We ran DFT-r2SCAN on Hf2 Pd1 Ru1 in Fm3̄m and found that its Fermi-level DOS projected onto Hf 5d orbitals (per eV per Hf atom) is 0.79, its Fermi-level DOS projected onto Ru 4d orbitals (per eV per Ru atom) is 0.33 and its Fermi-level DOS projected onto Pd 4d orbitals (per eV per Pd atom) is 0.39.

When Ca3 Ga8 Pd3 in C2/m is calculated with DFT-r2SCAN, the Fermi-level DOS projected onto Ca 3d orbitals (per eV per Ca atom) is 0.25, the Fermi-level DOS projected onto Pd 4d orbitals (per eV per Pd atom) is 0.17, the Fermi-level DOS projected onto Ga 4s orbitals (per eV per Ga atom) is 0.046 and the Fermi-level DOS projected onto Ga 4p orbitals (per eV per Ga atom) is 0.28.